| Formula | Space group | Theory | Real part ε1 of the complex permittivity for 633 nm light | Optical dielectric constant (imaginary part, 633 nm) |
|---|---|---|---|---|
| AlCuNb | Amm2 | r2SCAN | -3.5 | 22 |
| Mg3In2Sn | Cmmm | r2SCAN | -15 | 14 |
| La3Ni2PtRh6 | R-3m | r2SCAN | -9.7 | 28 |
| Cu2Ga4NiSr | R-3m | r2SCAN | -3.6 | 12 |
| Ag2BaGeIn | Imm2 | r2SCAN | 5.2 | 17 |
| As2LaNi | I-4m2 | r2SCAN | 3.8 | 15 |
| Al2DySi2 | P-3m1 | r2SCAN | 6.5 | 15 |
| As5BiLa6 | C2/m | r2SCAN+rVV10 | 8.2 | 8.4 |
| GaGeSn2 | I-42d | r2SCAN | 3.8 | 8.5 |
| BaRhPtGe2 | I-4m2 | r2SCAN | -0.84 | 15 |
| ClCu6InO8 | Fm-3m | r2SCAN | 6.3 | 5.7 |
| AgRh5S8 | F-43m | r2SCAN | 10 | 13 |
| AuGaSc | Pnma | r2SCAN | 1.3 | 17 |
| PdPt5Rh4 | P4/mmm | r2SCAN | -27 | 25 |
| SrIrIn3Ga | Pmma | r2SCAN | 0.17 | 31 |
| AgCo4Se8 | F-43m | r2SCAN | 4.9 | 13 |